Calculated properties

Within DFT-LDA, the neutral calcium self-interstitial in Ca₂CoPt₃Si₄ (P-4m2) (supercell size: 30 atoms, reference: pure elements) (remark: doubtful: it includes the strain energy of another functional's geometry) is found to have an E_f of 1.72 eV.
SnGePt₂O₈ (Immm) was studied in AM05 (remark: doubtful: the cell and its end members may not have kept one structure), where its formation energy referenced to the Cmmm phases of SnPtO₄ and GePtO₄ equals 13.84 meV atom⁻¹.
Within PET-MAD-S 1.6 (machine-learned potential), LaRh2Zn5 (Immm) is found to have a mean atomic volume of 17.6 Å3/atom.
A neutral vacancy on the strontium sublattice in Sr₂Pt₃PdAl₄ (P-4m2) (simulation box of 30 atoms) was studied in vdW-DF2, where its average DOS within approximately ±0.4 eV of the Fermi level equals 0.469 states/eV per atom.